cubic Mn3B7O13I boracite was studied in r2SCAN+U, where its 5p orbital population per I atom (occupied states) equals 5.6 and its normalized first moment of the occupied I 5p projected density of states about the VBM equals -2.06 eV.
Within DFT-r2SCAN, rhombohedral Mg15 Sr2 Zn2 (R-3m, #166) is found to have a 3d orbital population per Zn atom (occupied states) of 10 and a centroid of the occupied Zn 3d PDOS (E_F = 0) of -7.11 eV.
TiFeAl2 (F-43m) was studied in DFT-r2SCAN, where its 3d orbital population per Ti atom (occupied states) equals 3.1, its centroid of the occupied Ti 3d PDOS (E_F = 0) equals -2.02 eV, its 3d orbital population per Fe atom (occupied states) equals 7.0, its centroid of the occupied Fe 3d PDOS (E_F = 0) equals -1.97 eV, its 3p orbital population per Al atom (occupied states) equals 2.4 and its centroid of the occupied Al 3p PDOS (E_F = 0) equals -4.02 eV.
Within DFT-r2SCAN, hexagonal Cu1 Mg1 Sn1 (P6_3mc, #186) is found to have a 3d orbital population per Cu atom (occupied states) of 9.8, a centroid of the occupied Cu 3d PDOS (E_F = 0) of -3.26 eV, a 5s orbital population per Sn atom (occupied states) of 1.7, a centroid of the occupied Sn 5s PDOS (E_F = 0) of -7.45 eV, a 5p orbital population per Sn atom (occupied states) of 3.7 and a centroid of the occupied Sn 5p PDOS (E_F = 0) of -2.66 eV.
La2ZnRuO6 (P21/m) was studied in DFT-r2SCAN, where its 4d orbital population per Ru atom (occupied states) equals 5.9, its normalized first moment of the occupied Ru 4d projected density of states about the VBM equals -3.65 eV, its 2p orbital population per O atom (occupied states) equals 4.9 and its normalized first moment of the occupied O 2p projected density of states about the VBM equals -3.62 eV.
Ba6Ge2ON (P21/c) was studied in r2SCAN+rVV10, where its 5p orbital population per Ba atom (occupied states) equals 5.9, its centroid of the occupied Ba 5p PDOS (E_F = 0) equals -13.14 eV, its 4s orbital population per Ge atom (occupied states) equals 1.7, its centroid of the occupied Ge 4s PDOS (E_F = 0) equals -6.81 eV, its 4p orbital population per Ge atom (occupied states) equals 4.0 and its centroid of the occupied Ge 4p PDOS (E_F = 0) equals -0.52 eV.
Within DFT-r2SCAN, tetragonal B4 Co2 Rh2 Y1 (P4_2mc, #105) is found to have a 2p orbital population per B atom (occupied states) of 2.5 and a centroid of the occupied B 2p PDOS (E_F = 0) of -4.62 eV.
tetragonal Ca4 Pb1 Sn1 (P4/mmm, #123) was studied in DFT-r2SCAN, where its 6s orbital population per Pb atom (occupied states) equals 1.7, its normalized first moment of the occupied Pb 6s projected density of states about the VBM equals -7.61 eV, its 6p orbital population per Pb atom (occupied states) equals 4.6, its normalized first moment of the occupied Pb 6p projected density of states about the VBM equals -0.60 eV, its 5s orbital population per Sn atom (occupied states) equals 1.7 and its normalized first moment of the occupied Sn 5s projected density of states about the VBM equals -6.22 eV.
monoclinic Ir2 La5 O12 (C2/m, #12) was studied in DFT-r2SCAN, where its 2p orbital population per O atom (occupied states) equals 4.8 and its normalized first moment of the occupied O 2p projected density of states about the VBM equals -3.39 eV.
Within r2SCAN+rVV10, triclinic C12H8CoN8 (P-1, #2) is found to have a 1s orbital population per H atom (occupied states) of 0.6 and a normalized first moment of the occupied H 1s projected density of states about the VBM of -6.82 eV.
orthorhombic Ag2 Ca1 Si1 Te4 (I222, #23) was studied in r2SCAN+rVV10, where its 4d orbital population per Ag atom (occupied states) equals 9.8, its centroid of the occupied Ag 4d PDOS (E_F = 0) equals -4.86 eV, its 3p orbital population per Si atom (occupied states) equals 2.5, its 5s orbital population per Te atom (occupied states) equals 1.8, its centroid of the occupied Te 5s PDOS (E_F = 0) equals -12.01 eV and its 5p orbital population per Te atom (occupied states) equals 4.7.
Within r2SCAN+U+rVV10, nissonite (Cu2Mg2(PO4)2(OH)2·5H2O) is found to have a 3d orbital population per Cu atom (occupied states) of 9.2, a normalized first moment of the occupied Cu 3d projected density of states about the VBM of -2.98 eV, a 1s orbital population per H atom (occupied states) of 0.3, a normalized first moment of the occupied H 1s projected density of states about the VBM of -6.69 eV, a 3p orbital population per P atom (occupied states) of 1.1 and a normalized first moment of the occupied P 3p projected density of states about the VBM of -4.93 eV.
monoclinic In1 La6 Ru2 (C2/m, #12) was studied in DFT-r2SCAN, where its 5s orbital population per In atom (occupied states) equals 1.3, its centroid of the occupied In 5s PDOS (E_F = 0) equals -5.25 eV, its 5p orbital population per In atom (occupied states) equals 2.2 and its centroid of the occupied In 5p PDOS (E_F = 0) equals -1.16 eV.
orthorhombic Ga4 Se7 Sn1 (Pmn2_1, #31) was studied in r2SCAN+rVV10, where its 4p orbital population per Se atom (occupied states) equals 4.4 and its normalized first moment of the occupied Se 4p projected density of states about the VBM equals -2.49 eV.
monoclinic Mn1 Mo2 S2 Se4 (Cc, #9) was studied in r2SCAN+rVV10, where its 3d orbital population per Mn atom (occupied states) equals 5.4, its normalized first moment of the occupied Mn 3d projected density of states about the VBM equals -3.47 eV, its 4d orbital population per Mo atom (occupied states) equals 5.2, its normalized first moment of the occupied Mo 4d projected density of states about the VBM equals -2.97 eV, its 4p orbital population per Se atom (occupied states) equals 4.2 and its normalized first moment of the occupied Se 4p projected density of states about the VBM equals -3.50 eV.
Within DFT-r2SCAN, orthorhombic Nb1 O6 Rb1 W1 (Imma, #74) is found to have a 4p orbital population per Rb atom (occupied states) of 6.0, a normalized first moment of the occupied Rb 4p projected density of states about the VBM of -9.07 eV, a 4d orbital population per Nb atom (occupied states) of 2.5, a normalized first moment of the occupied Nb 4d projected density of states about the VBM of -3.35 eV, a 5d orbital population per W atom (occupied states) of 3.0 and a normalized first moment of the occupied W 5d projected density of states about the VBM of -4.17 eV.
Within r2SCAN+rVV10, Cs2Ag2TiS4 (P42/mcm) is found to have a 5p orbital population per Cs atom (occupied states) of 6.0, a normalized first moment of the occupied Cs 5p projected density of states about the VBM of -8.46 eV, a 4d orbital population per Ag atom (occupied states) of 9.7, a normalized first moment of the occupied Ag 4d projected density of states about the VBM of -3.65 eV, a 3d orbital population per Ti atom (occupied states) of 2.8 and a normalized first moment of the occupied Ti 3d projected density of states about the VBM of -2.61 eV.
Within r2SCAN+rVV10, triclinic C3H11N6O3PS2 (P-1, #2) is found to have a 2p orbital population per C atom (occupied states) of 1.6, a normalized first moment of the occupied C 2p projected density of states about the VBM of -6.89 eV, a 1s orbital population per H atom (occupied states) of 0.5, a normalized first moment of the occupied H 1s projected density of states about the VBM of -8.05 eV, a 3p orbital population per P atom (occupied states) of 1.8 and a normalized first moment of the occupied P 3p projected density of states about the VBM of -6.04 eV.
Within DFT-r2SCAN, tetragonal Bi1 O4 Pt2 (I4_1/a, #88) is found to have a 6s orbital population per Bi atom (occupied states) of 1.8, a centroid of the occupied Bi 6s PDOS (E_F = 0) of -9.50 eV, a 6p orbital population per Bi atom (occupied states) of 1.3, a centroid of the occupied Bi 6p PDOS (E_F = 0) of -5.07 eV, a 5d orbital population per Pt atom (occupied states) of 8.2 and a centroid of the occupied Pt 5d PDOS (E_F = 0) of -3.22 eV.
orthorhombic Cu1 F6 Li1 Rb1 (Imma, #74) was studied in DFT-r2SCAN, where its 4p orbital population per Rb atom (occupied states) equals 6.0, its normalized first moment of the occupied Rb 4p projected density of states about the VBM equals -7.30 eV, its 3d orbital population per Cu atom (occupied states) equals 8.6, its normalized first moment of the occupied Cu 3d projected density of states about the VBM equals -4.28 eV, its 2p orbital population per F atom (occupied states) equals 5.6 and its normalized first moment of the occupied F 2p projected density of states about the VBM equals -2.15 eV.
cubic Ca1 Ga1 Mg1 Zn1 (F-43m, #216) was studied in DFT-r2SCAN, where its 3d orbital population per Zn atom (occupied states) equals 10, its centroid of the occupied Zn 3d PDOS (E_F = 0) equals -7.51 eV, its 4s orbital population per Ga atom (occupied states) equals 1.6, its centroid of the occupied Ga 4s PDOS (E_F = 0) equals -6.15 eV, its 4p orbital population per Ga atom (occupied states) equals 3.5 and its centroid of the occupied Ga 4p PDOS (E_F = 0) equals -2.00 eV.
hexagonal nickel monoarsenide (NiAs) (P-6m2, #187) was studied in DFT-r2SCAN, where its 3d orbital population per Ni atom (occupied states) equals 8.8, its centroid of the occupied Ni 3d PDOS (E_F = 0) equals -2.38 eV, its 4s orbital population per As atom (occupied states) equals 1.7, its centroid of the occupied As 4s PDOS (E_F = 0) equals -11.83 eV, its 4p orbital population per As atom (occupied states) equals 3.6 and its centroid of the occupied As 4p PDOS (E_F = 0) equals -4.55 eV.
Within DFT-r2SCAN, tetragonal Au2 Li1 Mg1 Sr1 (I-4m2, #119) is found to have a 5d orbital population per Au atom (occupied states) of 9.9 and a centroid of the occupied Au 5d PDOS (E_F = 0) of -4.78 eV.
monoclinic C13H14Br2Ti (C2/c, #15) was studied in r2SCAN+rVV10, where its 3d orbital population per Ti atom (occupied states) equals 2.6, its 2p orbital population per C atom (occupied states) equals 3.1, its 1s orbital population per H atom (occupied states) equals 0.7, its normalized first moment of the occupied H 1s projected density of states about the VBM equals -5.63 eV, its 4p orbital population per Br atom (occupied states) equals 5.5 and its normalized first moment of the occupied Br 4p projected density of states about the VBM equals -1.79 eV.